Relaxed structures from a DFT study of Pd on Si's site at the perfect screw dislocation in Si (Fd-3m)

They can include metastable forms and reference structures, such as a clean host or a free molecule. Learned potentials proposed many of the starting structures, and made any amorphous part.

The defect in the dipole's cell (PdSi575), relaxed in r2SCAN:
576
Lattice="20.3435 -18.8596 1.9249 19.8426 18.8596 -1.9245 0 0 15.3992" pbc="T T T"
Si 28.897 9.826 -0.968
Si 26.661 9.093 -0.752
Si 13.284 8.967 -0.684
Si 24.437 5.979 -0.579
Si 13.281 6.611 -0.621
Si 15.504 9.774 -0.551
Si 24.413 13.011 -0.582
Si 17.769 5.877 -0.461
Si 19.987 6.683 -0.456
Si 19.976 9.04 -0.498
Si 22.199 9.843 -0.545
Si 15.501 12.132 -0.518
Si 22.19 12.202 -0.49
Si 17.72 12.934 -0.447
Si 17.801 3.523 -0.318
Si 17.696 15.289 -0.315
Si 19.908 16.104 -0.295
Si 26.605 -0.218 0.022
Si 15.748 0.367 -0.017
Si 22.402 0.419 0.017
Si 39.051 0.384 0.007
Si 19.844 18.456 -0.048
Si 13.581 -0.449 0.056
Si 5.594 0.441 0.08
Si 28.763 0.566 0.222
Si 24.641 -3.493 0.425
Si 13.512 -2.807 0.365
Si 5.486 2.785 0.359
Si 34.52 3.473 0.38
Si 32.299 2.652 0.497
Si 11.325 -3.697 0.644
Si 26.814 -2.579 0.601
Si 7.719 3.507 0.612
Si 11.313 -6.015 0.716
Si 7.711 5.882 0.71
Si 30.031 6.691 0.826
Si 29.141 -9.032 0.929
Si 29.137 -6.665 0.855
Si 30.031 9.045 0.909
Si 9.06 -6.677 1.036
Si 9.924 9.017 0.981
Si 27.782 6.041 1.138
Si 9.926 6.652 1.057
Si 31.35 -5.893 1.195
Si 27.77 3.732 1.188
Si 12.159 9.763 1.197
Si 25.549 9.852 1.226
Si 31.335 -3.515 1.294
Si 25.61 2.786 1.317
Si 25.546 12.216 1.293
Si 6.765 -2.663 1.376
Si 12.209 2.68 1.355
Si 14.412 5.846 1.35
Si 16.636 6.646 1.439
Si 23.334 6.698 1.385
Si 16.627 9.003 1.39
Si 23.324 9.059 1.363
Si 18.848 9.806 1.427
Si 14.375 12.915 1.395
Si 4.545 -3.485 1.495
Si 33.569 -2.798 1.534
Si 14.431 3.488 1.496
Si 21.112 5.9 1.474
Si 18.837 12.162 1.472
Si 21.056 12.967 1.458
Si 10.292 -0.547 1.607
Si 18.929 2.736 1.639
Si 21.142 3.543 1.607
Si 21.027 15.322 1.6
Si 33.441 -0.454 1.812
Si 2.192 0.415 1.905
Si 12.412 0.356 1.889
Si 19.015 0.386 1.919
Si 35.675 0.359 1.91
Si 16.803 -0.428 1.964
Si 23.569 -0.368 1.993
Si 6.677 -0.339 2.027
Pd 25.746 0.547 2.069
Si 19.153 -16.123 2.176
Si 21.365 -15.308 2.2
Si 21.301 -3.533 2.228
Si 16.843 -2.78 2.195
Si 21.345 -12.953 2.333
Si 19.096 -6.697 2.346
Si 14.629 -3.583 2.295
Si 23.519 -2.713 2.302
Si 35.646 2.703 2.257
Si 4.36 3.573 2.286
Si 16.88 -12.219 2.369
Si 23.565 -12.151 2.412
Si 16.877 -9.86 2.423
Si 23.564 -9.793 2.448
Si 19.099 -9.055 2.385
Si 14.639 -5.938 2.422
Si 21.316 -5.89 2.363
Si 14.656 -13.023 2.455
Si 25.787 -6.632 2.533
Si 10.158 -2.771 2.512
Si 31.123 3.466 2.534
Si 12.422 -9.08 2.616
Si 25.784 -8.988 2.59
Si 12.424 -6.733 2.628
Si 28.019 -3.486 2.611
Si 28.018 -5.859 2.716
Si 28.621 0.551 2.744
Si 8.815 2.868 2.659
Si 31.141 5.837 2.678
Si 8.713 0.562 2.933
Si 28.894 9.828 2.89
Si 7.937 -5.865 3.029
Si 28.861 2.85 3.043
Si 11.06 5.85 3.05
Si 32.502 -6.745 3.115
Si 26.671 6.707 3.13
Si 26.663 9.068 3.128
Si 7.949 -3.496 3.151
Si 30.223 -2.764 3.24
Si 11.064 3.484 3.187
Si 13.285 6.636 3.234
Si 13.276 8.999 3.171
Si 24.47 5.86 3.275
Si 19.973 9.031 3.348
Si 15.503 9.782 3.299
Si 22.196 9.834 3.3
Si 15.494 12.139 3.331
Si 24.409 13 3.257
Si 34.703 -3.588 3.448
Si 24.505 3.463 3.354
Si 17.762 5.869 3.385
Si 19.983 6.674 3.388
Si 22.188 12.193 3.355
Si 17.713 12.941 3.404
Si 36.917 -2.785 3.549
Si 3.393 -2.718 3.478
Si 15.572 2.699 3.478
Si 22.27 2.744 3.543
Si 17.789 3.512 3.524
Si 17.688 15.298 3.537
Si 19.901 16.108 3.559
Si 3.24 -0.378 3.819
Si 36.859 -0.431 3.779
Si 15.62 0.357 3.836
Si 22.354 0.396 3.835
Si 32.411 0.356 3.841
Si 39.07 0.383 3.831
Si 19.825 18.458 3.824
Si 26.666 -0.581 3.893
Si 13.392 -0.457 3.936
Si 20.144 -0.411 3.86
Si 5.406 0.436 3.899
Si 22.492 -16.095 4.099
Si 18.023 -15.348 4.134
Si 17.96 -3.57 4.135
Si 20.174 -2.76 4.119
Si 30.255 -0.531 4.126
Si 13.496 -2.801 4.212
Si 5.473 2.794 4.212
Si 34.502 3.483 4.24
Si 18.002 -12.992 4.273
Si 24.687 -12.934 4.34
Si 20.223 -12.185 4.268
Si 20.217 -9.828 4.312
Si 15.758 -6.727 4.334
Si 22.433 -6.672 4.314
Si 17.977 -5.925 4.264
Si 24.643 -3.522 4.284
Si 13.53 -12.248 4.425
Si 15.756 -9.086 4.363
Si 22.439 -9.029 4.36
Si 24.656 -5.879 4.423
Si 32.274 2.682 4.374
Si 26.91 -12.153 4.514
Si 13.536 -9.892 4.495
Si 26.91 -9.799 4.531
Si 11.262 -3.524 4.459
Si 26.901 -2.812 4.499
Si 7.659 3.683 4.499
Si 11.268 -5.899 4.552
Si 7.67 6.002 4.577
Si 29.142 -6.684 4.712
Si 30.015 6.645 4.672
Si 29.139 -9.044 4.776
Si 9.929 9.025 4.835
Si 30.018 9.01 4.753
Si 9.052 -6.668 4.895
Si 9.923 6.667 4.903
Si 31.394 -6.018 5.027
Si 27.802 5.871 5.012
Si 31.404 -3.698 5.097
Si 27.803 3.491 5.106
Si 12.158 9.777 5.075
Si 25.534 9.869 5.071
Si 25.532 12.224 5.144
Si 6.773 -2.696 5.196
Si 12.218 2.651 5.232
Si 14.411 5.834 5.197
Si 23.336 6.669 5.209
Si 16.627 9.001 5.237
Si 23.324 9.039 5.195
Si 4.551 -3.502 5.333
Si 25.585 2.735 5.338
Si 14.438 3.471 5.348
Si 21.109 5.895 5.316
Si 16.635 6.641 5.287
Si 18.85 9.805 5.273
Si 18.841 12.163 5.317
Si 14.378 12.916 5.254
Si 21.062 12.971 5.303
Si 33.587 -2.81 5.377
Si 21.138 3.539 5.444
Si 21.036 15.328 5.445
Si 8.693 0.531 5.456
Si 18.923 2.732 5.478
Si 6.573 -0.372 5.733
Si 33.614 -0.45 5.667
Si 18.996 0.381 5.731
Si 25.671 0.401 5.748
Si 16.799 -0.434 5.76
Si 23.447 -0.39 5.808
Si 2.191 0.413 5.802
Si 35.792 0.36 5.752
Si 12.308 0.326 5.881
Si 19.159 -16.127 6.02
Si 21.372 -15.318 6.046
Si 16.832 -2.784 6.034
Si 14.62 -3.593 6.138
Si 21.291 -3.541 6.081
Si 23.507 -2.733 6.146
Si 35.662 2.7 6.095
Si 4.356 3.57 6.142
Si 21.349 -12.963 6.181
Si 16.876 -12.216 6.221
Si 19.096 -9.056 6.237
Si 19.091 -6.7 6.2
Si 21.31 -5.896 6.216
Si 14.653 -13.019 6.315
Si 23.569 -12.163 6.263
Si 16.874 -9.859 6.275
Si 23.562 -9.808 6.299
Si 14.633 -5.949 6.262
Si 12.406 -9.092 6.438
Si 25.789 -9.033 6.438
Si 12.41 -6.733 6.428
Si 25.784 -6.676 6.386
Si 8.825 2.754 6.366
Si 31.113 3.48 6.422
Si 28.034 -3.581 6.504
Si 10.167 -2.881 6.505
Si 31.131 5.849 6.541
Si 28.018 -5.927 6.599
Si 30.323 -0.586 6.663
Si 28.891 9.813 6.732
Si 10.274 -0.576 6.784
Si 7.919 -5.863 6.887
Si 11.043 5.849 6.896
Si 26.654 6.72 6.935
Si 26.657 9.07 6.949
Si 32.5 -6.727 7.013
Si 7.918 -3.497 7.029
Si 30.267 -2.895 6.954
Si 11.033 3.479 7.011
Si 13.283 8.967 7.017
Si 28.907 2.749 7.061
Si 24.443 5.91 7.139
Si 13.282 6.611 7.079
Si 15.503 9.774 7.148
Si 22.202 9.832 7.138
Si 24.412 13.009 7.114
Si 17.77 5.875 7.234
Si 19.99 6.678 7.235
Si 19.977 9.036 7.196
Si 15.499 12.132 7.181
Si 22.191 12.195 7.2
Si 34.702 -3.59 7.302
Si 3.412 -2.72 7.32
Si 15.589 2.706 7.334
Si 24.455 3.551 7.252
Si 17.719 12.934 7.252
Si 36.912 -2.783 7.409
Si 22.241 2.759 7.396
Si 17.801 3.52 7.373
Si 17.695 15.29 7.384
Si 19.907 16.106 7.402
Si 32.369 0.318 7.555
Si 19.84 18.458 7.647
Si 3.368 -0.376 7.676
Si 20.077 -0.407 7.703
Si 36.852 -0.432 7.667
Si 15.747 0.365 7.673
Si 22.277 0.409 7.668
Si 39.046 0.386 7.699
Si 13.58 -0.451 7.75
Si 26.657 -0.39 7.773
Si 5.594 0.44 7.78
Si 22.486 -16.093 7.96
Si 18.032 -15.342 7.977
Si 17.944 -3.567 7.982
Si 20.156 -2.758 7.965
Si 28.77 0.532 8.003
Si 18.008 -12.988 8.119
Si 20.227 -12.183 8.113
Si 17.965 -5.923 8.113
Si 24.643 -3.518 8.128
Si 13.509 -2.81 8.062
Si 5.486 2.784 8.06
Si 34.518 3.469 8.079
Si 24.688 -12.935 8.2
Si 20.22 -9.828 8.16
Si 15.75 -9.083 8.214
Si 22.441 -9.026 8.208
Si 15.746 -6.726 8.185
Si 22.435 -6.671 8.163
Si 32.299 2.646 8.196
Si 13.521 -12.232 8.279
Si 13.522 -9.867 8.343
Si 24.658 -5.875 8.265
Si 11.323 -3.701 8.343
Si 26.864 -2.714 8.289
Si 7.72 3.506 8.313
Si 26.904 -12.137 8.415
Si 26.908 -9.788 8.414
Si 11.309 -6.021 8.414
Si 7.712 5.88 8.413
Si 30.014 6.672 8.531
Si 29.148 -9.056 8.644
Si 29.151 -6.7 8.582
Si 30.022 9.031 8.61
Si 9.057 -6.687 8.735
Si 9.926 9.013 8.697
Si 27.763 6.006 8.849
Si 9.927 6.649 8.766
Si 31.361 -5.909 8.898
Si 27.749 3.686 8.924
Si 12.162 9.759 8.902
Si 25.548 9.851 8.921
Si 31.357 -3.534 8.995
Si 14.414 5.846 9.049
Si 25.547 12.216 8.989
Si 6.764 -2.664 9.075
Si 12.212 2.679 9.055
Si 16.638 6.645 9.136
Si 23.325 6.708 9.071
Si 16.628 9.002 9.088
Si 23.32 9.065 9.051
Si 18.849 9.805 9.123
Si 14.378 12.912 9.098
Si 21.056 12.967 9.149
Si 4.544 -3.487 9.194
Si 33.584 -2.804 9.235
Si 25.566 2.791 9.194
Si 14.434 3.487 9.195
Si 21.106 5.904 9.171
Si 18.837 12.161 9.169
Si 10.296 -0.547 9.307
Si 18.918 2.736 9.336
Si 21.129 3.548 9.305
Si 21.026 15.322 9.296
Si 33.465 -0.458 9.499
Si 23.334 -0.384 9.647
Si 2.19 0.416 9.602
Si 12.419 0.356 9.589
Si 18.986 0.387 9.618
Si 25.494 0.439 9.584
Si 35.691 0.359 9.601
Si 16.783 -0.43 9.663
Si 6.677 -0.34 9.727
Si 19.152 -16.122 9.873
Si 21.364 -15.307 9.899
Si 21.279 -3.542 9.925
Si 16.835 -2.783 9.894
Si 21.345 -12.953 10.033
Si 19.088 -6.702 10.045
Si 14.623 -3.587 9.994
Si 23.489 -2.727 9.982
Si 35.653 2.704 9.953
Si 4.359 3.574 9.986
Si 16.878 -12.222 10.068
Si 23.564 -12.151 10.113
Si 16.873 -9.863 10.122
Si 23.564 -9.794 10.149
Si 19.095 -9.059 10.085
Si 14.633 -5.942 10.121
Si 21.306 -5.896 10.062
Si 14.655 -13.027 10.154
Si 25.789 -6.633 10.236
Si 10.16 -2.772 10.211
Si 31.155 3.486 10.238
Si 12.414 -9.089 10.316
Si 25.784 -8.988 10.292
Si 12.418 -6.74 10.327
Si 28.037 -3.498 10.325
Si 28.025 -5.867 10.431
Si 8.817 2.866 10.36
Si 31.154 5.852 10.38
Si 28.802 0.57 10.516
Si 8.714 0.56 10.633
Si 28.896 9.835 10.588
Si 7.937 -5.865 10.727
Si 32.506 -6.749 10.822
Si 7.95 -3.496 10.85
Si 28.908 2.878 10.765
Si 11.063 5.846 10.754
Si 26.662 6.726 10.832
Si 26.665 9.082 10.827
Si 30.248 -2.773 10.934
Si 11.067 3.48 10.889
Si 13.288 6.635 10.936
Si 13.279 8.998 10.875
Si 24.437 5.947 10.995
Si 19.972 9.034 11.047
Si 15.506 9.781 11
Si 22.19 9.847 10.989
Si 15.496 12.138 11.034
Si 22.186 12.202 11.049
Si 24.409 13.003 10.953
Si 24.448 3.596 11.1
Si 17.761 5.87 11.086
Si 19.98 6.677 11.089
Si 17.716 12.94 11.104
Si 34.707 -3.591 11.154
Si 3.393 -2.717 11.176
Si 15.573 2.699 11.179
Si 17.788 3.513 11.227
Si 17.689 15.297 11.24
Si 36.92 -2.785 11.251
Si 22.245 2.771 11.252
Si 19.902 16.106 11.259
Si 26.775 -0.328 11.442
Si 3.237 -0.377 11.516
Si 36.866 -0.432 11.478
Si 15.626 0.359 11.547
Si 22.286 0.423 11.549
Si 32.499 0.359 11.547
Si 39.074 0.384 11.53
Si 19.824 18.456 11.526
Si 13.397 -0.456 11.641
Si 20.103 -0.399 11.572
Si 5.405 0.436 11.597
Si 22.491 -16.094 11.798
Si 18.028 -15.345 11.832
Si 17.956 -3.567 11.835
Si 20.166 -2.751 11.819
Si 30.383 -0.547 11.827
Si 13.498 -2.8 11.914
Si 5.472 2.794 11.91
Si 34.522 3.491 11.939
Si 18.006 -12.988 11.972
Si 24.687 -12.932 12.04
Si 20.226 -12.18 11.967
Si 20.221 -9.822 12.012
Si 15.758 -6.724 12.034
Si 22.439 -6.658 12.012
Si 17.976 -5.922 11.964
Si 24.638 -3.484 11.968
Si 13.54 -12.239 12.125
Si 15.759 -9.081 12.063
Si 22.443 -9.017 12.059
Si 24.66 -5.848 12.114
Si 26.852 -2.651 12.094
Si 32.303 2.686 12.07
Si 26.911 -12.151 12.215
Si 13.541 -9.885 12.194
Si 26.91 -9.795 12.233
Si 11.265 -3.522 12.159
Si 7.659 3.683 12.198
Si 11.27 -5.896 12.252
Si 7.671 6.002 12.276
Si 29.135 -6.664 12.429
Si 30.024 6.663 12.37
Si 29.134 -9.031 12.488
Si 9.928 9.027 12.535
Si 30.024 9.025 12.452
Si 9.054 -6.662 12.594
Si 9.923 6.668 12.603
Si 31.394 -6.017 12.732
Si 27.807 5.903 12.708
Si 31.398 -3.698 12.809
Si 27.813 3.532 12.799
Si 12.158 9.78 12.776
Si 25.533 9.884 12.769
Si 25.533 12.235 12.843
Si 6.774 -2.694 12.894
Si 12.22 2.649 12.934
Si 14.413 5.833 12.898
Si 23.309 6.738 12.917
Si 16.629 9.001 12.938
Si 23.31 9.087 12.9
Si 4.551 -3.5 13.03
Si 25.574 2.824 13.016
Si 21.102 5.909 13.023
Si 16.636 6.641 12.989
Si 18.851 9.806 12.975
Si 18.842 12.163 13.018
Si 14.378 12.916 12.956
Si 21.064 12.97 13.004
Si 33.587 -2.811 13.083
Si 14.44 3.47 13.051
Si 21.038 15.328 13.145
Si 8.694 0.531 13.155
Si 18.919 2.738 13.186
Si 21.128 3.551 13.16
Si 33.655 -0.452 13.385
Si 6.572 -0.371 13.431
Si 25.664 0.49 13.351
Si 16.812 -0.428 13.48
Si 23.463 -0.36 13.476
Si 2.19 0.414 13.503
Si 19.012 0.389 13.466
Si 35.821 0.362 13.463
Si 12.31 0.325 13.584
Si 19.161 -16.125 13.72
Si 21.374 -15.315 13.745
Si 16.838 -2.779 13.739
Si 14.625 -3.588 13.84
Si 21.296 -3.524 13.778
Si 23.509 -2.704 13.837
Si 35.671 2.703 13.798
Si 4.356 3.572 13.841
Si 21.352 -12.958 13.881
Si 16.885 -12.209 13.921
Si 19.102 -9.047 13.937
Si 19.097 -6.69 13.899
Si 21.317 -5.882 13.913
Si 14.664 -13.011 14.014
Si 23.572 -12.154 13.962
Si 16.88 -9.851 13.974
Si 23.566 -9.797 13.998
Si 14.638 -5.943 13.963
Si 12.412 -9.082 14.137
Si 25.792 -9.013 14.135
Si 12.414 -6.725 14.129
Si 25.784 -6.649 14.077
Si 8.824 2.754 14.065
Si 31.14 3.496 14.108
Si 27.974 -3.437 14.165
Si 10.169 -2.879 14.205
Si 31.144 5.864 14.235
Si 27.992 -5.828 14.283
Si 30.353 -0.572 14.336
Si 10.273 -0.575 14.484
Si 7.921 -5.856 14.586
Si 30.241 -2.87 14.648
Si 11.044 5.846 14.593
Si 26.66 6.749 14.63
Si 32.498 -6.723 14.717
Si 7.92 -3.492 14.729
Si 28.936 2.791 14.738
Si 11.033 3.478 14.709
Si 24.441 3.643 14.91
Si 34.699 -3.589 15.008
Si 3.413 -2.72 15.019
Si 15.589 2.708 15.038
Si 36.911 -2.783 15.111
Si 22.262 2.766 15.097
Si 32.383 0.329 15.254
Si 3.368 -0.376 15.376
Si 20.16 -0.389 15.428
Si 36.858 -0.433 15.382
Si 22.486 -16.092 15.66
Si 18.038 -15.338 15.679
Si 17.961 -3.555 15.684
Si 20.177 -2.743 15.671
Si 18.013 -12.984 15.82
Si 20.231 -12.178 15.813
Si 17.976 -5.913 15.814
Si 24.689 -12.932 15.899
Si 20.225 -9.822 15.86
Si 15.757 -9.075 15.914
Si 22.446 -9.016 15.906
Si 15.755 -6.717 15.885
Si 22.442 -6.658 15.861
Si 13.532 -12.221 15.977
Si 13.529 -9.857 16.042
Si 24.665 -5.855 15.962
Si 26.905 -12.131 16.111
Si 26.907 -9.78 16.108
